First-principles data

Crystal & Symmetry & Case & Method & Result \\
\hline
C15 ZrCo$_{2}$(110) surface & - & terminated by a half layer of Co over ZrCo & DFT (r2SCAN) & WF 4.1 eV \\
Ag2ZnSiS4 & Pmn21 & Si vacancy, in the growth that favours it most & r2SCAN with HSE06 band edges & formation energy at the VBM for charge state +2 1.06 eV; formation energy at the VBM for charge state +1 1.53 eV; formation energy at the VBM for charge state -1 3.74 eV; formation energy at the VBM for charge state -2 5.18 eV; formation energy at the VBM for charge state -3 7.58 eV; formation energy at the VBM for charge state -4 9.97 eV \\
Dy2CuGe6 & Amm2 & (011) surface, ending in Ge over Ge and Cu & DFT (r2SCAN) & WF 4.5 eV \\
Cu3Au-type PtCu$_{3}$ & - & neutral point defect V$_{\mathrm{Cu}}$, Cu-rich & DFT (r2SCAN) & formation enthalpy 1.4 eV \\
cubic In$_{4}$GeS$_{4}$(100) surface & Pa$\bar{3}$, #205 & terminated by S over 2 In & DFT (r2SCAN) & outward displacement of the outermost S atoms relative to the slab centre 0.23 Å \\
tetragonal ZnGa$_{2}$SiAs$_{4}$ & I$\bar{4}$2m, #121 & point defect C$_{\mathrm{As}}$ & r2SCAN with HSE06 band edges & charge-state transition level (0/-1) referenced to the VBM 0.02 eV; charge-state transition level (0/-1) under the CBM 1.66 eV \\
tetragonal AgCd$_{2}$AlSe$_{4}$(101) surface & I$\bar{4}$2m, #121 & terminated by a half layer of Ag over Se, from the bulk band edges & hybrid DFT (HSE06) & electron affinity 4.4 eV \\
orthorhombic Ti$_{4}$C$_{3}$O(110) surface & Cmmm, #65 & terminated by a half layer of CO over 2 Ti & DFT (r2SCAN) & WF 5.1 eV \\
Sr5Ag2Zn & I4/mcm & (110) surface, ending in half a plane of Sr2Zn2 over 2 Sr & DFT (r2SCAN) & surface formation energy 0.6 J/m2 \\
monoclinic Ca$_{2}$LaNbO$_{6}$ & Pc, #7 & point defect Mg$_{\mathrm{La}}$ & r2SCAN with HSE06 band edges & ZPL position for electron capture by a center of charge 0 4.00 eV; reorganisation energy λ for electron capture by a centre of charge 0 1.53 eV; average vibrational quantum for electron capture by a centre of charge 0 46 meV; Huang–Rhys factor S (lower bound, electron capture, q = 0) 33.3; classical NMP barrier (e⁻ capture, initial charge state 0) 0.99 eV; luminescence band maximum for radiative capture of an electron by the defect with charge 0 2.47 eV \\
orthorhombic BaYCuTe$_{3}$ & Cmcm, #63 & point defect H$_{\mathrm{i}}$, in the growth that favours it most & r2SCAN+rVV10 with HSE06 band edges & formation energy at the VBM for charge state +1 1.31 eV; formation energy at the VBM for charge state 0 1.97 eV; formation energy at the VBM for charge state -1 2.65 eV \\
SrAgVO4 & P21/m & (101) surface, ending in O over 3 O & DFT (r2SCAN) & surface formation energy 0.4 J/m2 \\